Simulation summary

| Crystal | Space group | Theory | Result |
|---|---|---|---|
| Bi₂TeSe₂ | R3m | r2SCAN+rVV10 | rms displacement of Bi along c at 298 K 0.128 Å; root-mean-square displacement of bismuth perpendicular to the c axis at 298 K 0.110 Å; rms displacement of Te along c at 298 K 0.114 Å; root-mean-square displacement of tellurium perpendicular to the c axis at 298 K 0.110 Å; rms displacement of Se along c at 298 K 0.113 Å; root-mean-square displacement of selenium perpendicular to the c axis at 298 K 0.111 Å |
| BaP₁₀ | Cmc2₁ | r2SCAN meta-GGA | root mean square displacement (RMSD) of Ba along the crystallographic a axis at 298 K 0.152 Å; r.m.s. amplitude of vibration of barium parallel to the b axis at 298 K 0.122 Å; rms displacement of Ba along c at 298 K 0.144 Å; root mean square displacement (RMSD) of P along the crystallographic a axis at 298 K 0.099 Å; r.m.s. amplitude of vibration of phosphorus parallel to the b axis at 298 K 0.121 Å; rms displacement of P along c at 298 K 0.106 Å |
| Cu₂AgF₆ | C2/m | r2SCAN meta-GGA | root mean square displacement (RMSD) of F along the crystallographic a axis at 298 K 0.135 Å; r.m.s. amplitude of vibration of fluorine parallel to the b axis at 298 K 0.120 Å; rms displacement of F along c at 298 K 0.138 Å |
| SnScF₇ | P2₁/c | r2SCAN meta-GGA | root mean square displacement (RMSD) of F along the crystallographic a axis at 298 K 0.115 Å; r.m.s. amplitude of vibration of fluorine parallel to the b axis at 298 K 0.117 Å; rms displacement of F along c at 298 K 0.112 Å |
| BeCu₂SiTe₄ | I4̄2m | r2SCAN+rVV10 | rms displacement of Te along c at 298 K 0.092 Å; root-mean-square displacement of tellurium perpendicular to the c axis at 298 K 0.096 Å |
| SrLiC₃O₃N₃ | C2/c | r2SCAN meta-GGA | root mean square displacement (RMSD) of C along the crystallographic a axis at 298 K 0.082 Å; r.m.s. amplitude of vibration of carbon parallel to the b axis at 298 K 0.081 Å; rms displacement of C along c at 298 K 0.101 Å; root mean square displacement (RMSD) of O along the crystallographic a axis at 298 K 0.093 Å; r.m.s. amplitude of vibration of oxygen parallel to the b axis at 298 K 0.092 Å; rms displacement of O along c at 298 K 0.131 Å |
| BaAsS₃ | P2₁/c | r2SCAN+rVV10 | root mean square displacement (RMSD) of Ba along the crystallographic a axis at 298 K 0.135 Å; r.m.s. amplitude of vibration of barium parallel to the b axis at 298 K 0.127 Å; rms displacement of Ba along c at 298 K 0.121 Å; root mean square displacement (RMSD) of As along the crystallographic a axis at 298 K 0.115 Å; r.m.s. amplitude of vibration of arsenic parallel to the b axis at 298 K 0.113 Å; rms displacement of As along c at 298 K 0.108 Å |
| MnCaOS | Cmc2₁ | r2SCAN meta-GGA | root mean square displacement (RMSD) of O along the crystallographic a axis at 298 K 0.097 Å; r.m.s. amplitude of vibration of oxygen parallel to the b axis at 298 K 0.094 Å; rms displacement of O along c at 298 K 0.101 Å; root mean square displacement (RMSD) of S along the crystallographic a axis at 298 K 0.090 Å; r.m.s. amplitude of vibration of sulfur parallel to the b axis at 298 K 0.103 Å; rms displacement of S along c at 298 K 0.094 Å |